Calculated properties

Compound	Symmetry	Method	E_f [eV atom⁻¹]
Y₂C	Cmcm	r2SCAN	-0.38
LuNa₂GaS₄	I4̄	r2SCAN	-1.48